DFT results

PBE0-D3(BJ)/SMD//B3LYP-D4 run on Si-N cleavage reaction in silicon nitride wet etching by aqueous H2F3⁻ (model cluster Si(NH2)(OH)2-N(SiH3)2), 1 M etchant, 3 more waters treated explicitly, associative channel (remark: this method missed its lab check) finished: Gibbs energy of the reactant complex relative to the separated reactants (25 °C) = -7.8 kJ/mol, Gibbs energy of the first transition state relative to the separated reactants (Si-F forms, 25 °C) = 23.8 kJ/mol, Gibbs energy of the first intermediate relative to the separated reactants (adduct, 25 °C) = -22.7 kJ/mol, Gibbs energy of the second transition state relative to the separated reactants (Si-F forms and H transfer, 25 °C) = 15.2 kJ/mol, Gibbs energy of the second intermediate relative to the separated reactants (adduct, 25 °C) = -11.0 kJ/mol, Gibbs energy of the third transition state relative to the separated reactants (2 H transfers, 25 °C) = 9.3 kJ/mol
HSE06 run on monoclinic zirconia in P21/c, no. 14, La_Zr, charge +2, spin 3/2, about C1 symmetry, nucleus: O with 3 Zr at 2.09 to 2.27 Å and 1 O at 2.31 Å, 8.04 Å from the atom with the most spin (remark: a lower, rearranged state exists) finished: net p spin on the atom (in its PAW sphere) = 0.361 electrons